Computed values

HSE06 on r²SCAN geometries run on AlN in P63mc, N vacancy at the I1 stacking fault on (0001), charge +1 (remark: not checked against measurements) finished: dopant segregation energy at the site closest to the fault plane, taken from the side of the polar fault with the lower dopant energy, negative values meaning segregation is favored = 0.165 eV, minimum segregation energy over sites near the planar fault, for the side of the polar fault on which the defect has the lower energy, negative if bound to the fault = 0.002 eV
transition-state theory on PBEsol with r²SCAN+rVV10's prefactor run on single Co adatom on one pseudomorphic layer of Ag grown on Ru(0001) (remark: not checked against measurements; the added element's arrangement is assumed; only a scale, as the barrier is under 3 kT) finished: adatom hop rate per path along the easy diffusion direction at 25 °C = 1.3e+11 s⁻¹, adatom hop rate per path along the easy diffusion direction at 100 °C = 2.3e+11 s⁻¹, adatom hop rate per path along the easy diffusion direction at 250 °C = 4.3e+11 s⁻¹, adatom hop rate per path along the easy diffusion direction at 400 °C = 6e+11 s⁻¹
optB88-vdW//r²SCAN+rVV10 run on amorphous Al2O3 surface with an OH density of 7.2 nm⁻², inhibitor layer of pinacolborane (bound by HBpin + H* → BC6H12O2* + H2), 1.11 nm² surface unit cell (remark: r2SCAN+rVV10 missed its lab check on layers' densities and losses; one patch of a glass that a learned potential made; the slab has a lower form) finished: saturation coverage, until sites run out or further molecules gain over 0.6 eV less than the first = 2.7 molecules per nm²
r²SCAN+rVV10 run on SiMe3(NMe2) adsorbed on Si(100)-(2×1), with one NH2 and one H on each dimer, and every NH2 on the same side of the row, non-dissociative adsorption, θ = 0.85 nm⁻² finished: net atoms-in-molecules (Bader) charge on the adsorbate = 0.00 e, vacuum energy level shift on adsorption = -0.05 eV
rev-vdW-DF2//r²SCAN+rVV10 run on amorphous SiO2 surface with an OH density of 4.1 nm⁻², etch step (*O)SiF3 + HCl(g) → *OH + SiClF3(g) (HCl breaking the last Si-O back bond; once the site has reacted with 2 HF), site with one Si atom initially bonded to three F (1.57, 1.57, 1.57 Å) and one O (1.59 Å), 1.45 nm² surface cell (remark: r2SCAN+rVV10 missed its lab check on barriers; one patch of a glass that a learned potential made; one site of one small amorphous model; the surface is metastable, as it has a lower form) finished: energy barrier from the adsorbed state = 1.50 eV, relative energy of the transition state, with the separated reactants as zero = 0.94 eV, barrier for the reverse step, starting from the adsorbed products = 0.62 eV
r²SCAN+rVV10//rev-vdW-DF2 run on CH3OH surface species on a RuAl(100) slab with aluminum termination (remark: the same calculation in rev-vdW-DF2 missed its lab check) finished: binding energy to the surface (negative if bound) = -0.85 eV, reaction energy to form it from the gases CH4, H2O and H2 = 0.42 eV
LAK on r²SCAN geometries run on a-InGaZnO4 cooled at a rate of 3 × 10¹² K/s, Zn atom (bonded to 4 O; 1.79 Å from the defect) at an O vacancy (charge +2; the missing O was bonded to 1 In, 1 Ga and 2 Zn; nearest metals Zn at 1.8 Å, Zn at 1.8 Å, Ga at 2.7 Å, In at 3.0 Å and Zn at 3.0 Å) (remark: such values missed their lab check; a learned potential made the glass; includes a lasting rearrangement of the glass) finished: zinc-67 quadrupolar coupling C_Q = -20.5 MHz
r²SCAN run on Si dangling bond (backed by three O) with added H near the interface of SiO2 on Si(001) (model 2), 2.6 Å from interface 1 on the amorphous SiO2 side (remark: one site in one model; this method missed its lab check) finished: silicon-hydrogen bond length, charge state 0 = 1.465 angstrom, harmonic ν(Si-H) at charge state 0 = 2322 cm⁻¹, anharmonic Si-H stretch wavenumber, charge state 0 = 2260 cm⁻¹, harmonic ν̃(Si–D) for defect charge 0 = 1671 cm⁻¹, anharmonic Si–D stretching-mode wavenumber (q = 0) = 1639 cm⁻¹
ωB97M-V//ωB97X-D3(BJ) run on the gas-phase ion-pair formation e⁻ + Ru(EtCp)Et(CO) → RuEt(CO)⁺ (rearranged) + EtCp⁻ + e⁻ (remark: not checked against measurements; a ground state's spin is unsure) finished: minimum energy thermochemically required for the reaction at 0 K = 9.39 eV
r²SCAN-D4/SMD//B3LYP-D4 run on acid hydrolysis of the Si–O bond in the SiO2 cluster model Si(OH)2F-OSiH3 by aqueous H3O⁺, with 4 extra explicit water molecules and 1 M etchant, via an associative route (remark: this method missed its lab check; probably too high, as the hydronium must stay beside the bond) finished: ΔG(isolated reactants → Si–O cleavage TS4) at 25 °C = 63.4 kJ/mol, ΔG(separated reactants → product complex) at 25 °C = 37.4 kJ/mol
ωB97M(2)//PBE0-D3(BJ) run on gas-phase reaction TaF5 + SiH4 → TaHF4 + SiH3F (remark: not checked against measurements) finished: H_TS − ΣH(separated reactants) at 298 K, one step = 69.4 kJ/mol
LC-ωPBE-D3(BJ)/SMD//B3LYP-D4 run on wet-etch step in which aqueous F⁻ with NH4⁺ cleaves the Si-Si bond of Si(SiH3)2(OH)-SiH3 (cluster model of Si), 3 more explicit waters, c(etchant) = 1 mol/L, etchant preassembled, direct reaction with no adduct, alternative to the lowest route found (remark: this method missed its lab check; rough, as a constrained structure stands in for a saddle) finished: maximum Gibbs energy rise from the reactants or any minimum to a later transition state at 25 °C = 93.4 kJ/mol
r²SCAN run on monoclinic ZrO2 in P2_1/c, substitutional Ge on the Zr site neighboring F at an interstitial site, most favourable atomic arrangement for each defect charge (remark: not checked against measurements) finished: lowest principal value of the defect elastic dipole, q = -3, Fermi energy at the valence-band maximum (expansion positive) = 10.2 eV, median eigenvalue of P_ij for q = -3 and E_F = E_v (positive = lattice expansion) = 17.1 eV, highest principal component of the elastic dipole tensor, P_max (charge state -3, Fermi level at the valence band maximum, positive for expansion of the host) = 25.9 eV
transition-state theory on ωB97M-V//r²SCAN+rVV10 run on amorphous Ta2O5 with 4.7 OH per nm², reaction O-[C5H13O2Si]* + MoO2Cl2 → O-MoOCl2(O[C5H13O2Si])* at a full inhibitor layer of trimethoxy(propyl)silane (bound by Si(nPr)(OMe)3 + H* → SiC5H13O2* + CH4O; 1.6 per nm²), 1.27 nm² cell, gas at 10 Pa (remark: not checked against measurements; one patch of a glass that a learned potential made; the product can fall back, so it assumes a further step that takes 1 s; the slab has a lower form; with estimated vibrations) finished: log₁₀ of the net reaction rate per surface site (s⁻¹) at 250 °C, side reactions ignored = -8.6, log₁₀ of the net reaction rate per surface site (s⁻¹) at 400 °C, side reactions ignored = -9.8, log₁₀ of the net reaction rate per surface site (s⁻¹) at 550 °C, side reactions ignored = -10.5
optB88-vdW//PBE0-D3(BJ) run on gas-phase reaction SiBr(CH3)3 → Si(CH2)(CH3)2 + HBr (remark: not checked against measurements) finished: molar reaction enthalpy at 298 K = 305.2 kJ/mol
transition-state theory on optB88-vdW//r²SCAN+rVV10 run on a-Si3N4 with an areal density of 4.3 per nm² for NH2 and 4.3 per nm² for NH, reaction N-H* + MoCl5 → N-MoCl4* + HCl, surface cell area 1.16 nm², p = 10 Pa (remark: r2SCAN+rVV10 missed its lab check on sticking probabilities; includes a surface proton's move; its edge-sharing tetrahedra may be unusually reactive; one patch of a glass that a learned potential made; the slab has a lower form) finished: Arrhenius activation energy of the reaction from the adsorbed state at 250 °C = 1.40 eV, log10 of the rate constant from the adsorbed state in s⁻¹ at 250 °C = -1.1